Computed values

OH-terminated amorphous SiO$_2$ (4.1 OH nm⁻²), reaction O-H* + O-In(OH)2* → (O)2In(OH)* + H2O (condensation; following O-H* + InMe3 → O-InMe2* + CH4 and then O-InMe2* + H2O → O-InMe(OH)* + CH4 and then O-InMe(OH)* + H2O → O-In(OH)2* + CH4; the grafted In is bonded to one O and one OH of the surface), 1.45 nm² cell by r²SCAN+rVV10 (remark: not checked against measurements; one patch of a glass that a learned potential made) -> E$_a$ 0.18 eV, transition-state energy relative to the adsorbed products 0.13 eV, overall energy barrier including desorption (largest rise from any state to a subsequent one) 1.00 eV
monolayer MoS$_2$, one impact of a neutral 25 eV Ar atom, incident along the normal, aimed at a point 0.1 Å from the highest atom, which is S, on a line that passes 0.10 Å from S at the top and 1.73 Å from Mo 1.6 Å below the top, slab at 0 K by r²SCAN (remark: not checked against measurements; one trajectory, not a mean) -> total-energy difference, final state (relaxed slab, departed species at rest) minus initial state (undisturbed slab, free projectile) 5.81 eV
pristine monoclinic HfO$_2$($\bar{1}$11), Cl atom (in Cl2P; bonded to P, and to Hf of the surface; one of 2 alike) of reacted PCl3 (split into Cl2P (on Hf and O) and Cl (on Hf)), coverage 0.76 per nm² by HSE06 ΔSCF on r²SCAN+rVV10 geometries (remark: its lab check passed, but had no case like this; other products may be lower) -> BE(Cl 2p3/2) relative to E$_{vac}$ of the surface prior to adsorption (single-line experimental calibration) 204.95 eV
bare Rh(111) surface, band of the antisymmetric N-C stretch of CH3 bonded to N (mixed with the rock of CH3 bonded to N; the higher in wavenumber of 2 such; one mode per cell) at the reacting site before the step NMe2* + H* → HNMe2 (earlier: HNMe2 dissociates at a bond to H), 1.0 nm² cell by r²SCAN+rVV10 -> mean length of the bonds involved in the stretch 1.466 Å, bond-parallel Cartesian force constant k$_∥$ between the two bonded atoms 17.9 eV/Å², band composition (share of the assigned motion) 48 %
elementary step *CHC → *C2 + *H on the Si/Ti-terminated (131) facet of TiSi$_2$ (C54 structure, a < b < c) by rev-vdW-DF2 (remark: this method missed its lab check) -> activation energy from the adsorbed reactant 0.93 eV
a-GaZnO (Ga:Zn = 5:1), O atom (bonded to 2 Ga and 1 Zn at 1.81 to 1.94 Å) (the lower in coupling of 2 such), defect-free, quenched sample 5 by LAK on r²SCAN geometries (remark: such values missed their lab check; a learned potential made the glass; the sign means little, as η is near 1) -> nuclear quadrupole coupling constant C_Q of ¹⁷O -4.50 MHz
In$_2$O$_3$ in the amorphous phase, O atom (bonded to 4 In; 3.12 Å from the defect) at interstitial H (charge +1; as a hydroxyl; nearest metals In at 2.4 Å, In at 2.4 Å, In at 2.5 Å, In at 2.7 Å and In at 3.5 Å) by HSE06 on r²SCAN geometries (remark: such values missed their lab check; a learned potential made the glass; the structure isn't a minimum in HSE06; the sign means little, as η is near 1) -> nuclear quadrupole coupling constant C_Q of ¹⁷O 1.54 MHz
Hf$_{0.5}$Zr$_{0.5}$O$_2$ (polar orthorhombic Pca2₁) doped with Sr on 3.12% of the cation sublattice and charge-balanced by vacancies on 1.56% of O sites, (111) film at 0% biaxial strain, one quasi-random Zr16Hf15SrO63 cell, uniform polarization reversal with the polar and spacer layers swapping roles by HSE06 on r²SCAN+rVV10 geometries (remark: not checked against measurements) -> polarization switching barrier 55.0 meV per formula unit